ZnSc<sub>3</sub>O [Pm-3m] by GGA-PBEsol → Poisson's ratio (Hill average) 0.202, longitudinal speed of sound in a polycrystal 7.001 km/s, transverse speed of sound in a polycrystal 4.278 km/s, elastic Debye temperature 557.8 K
Cr2Fe [Fmmm] by GGA-PBEsol → Poisson's ratio (Hill average) 0.298, longitudinal speed of sound in a polycrystal 7.235 km/s, transverse speed of sound in a polycrystal 3.882 km/s, elastic Debye temperature 580.7 K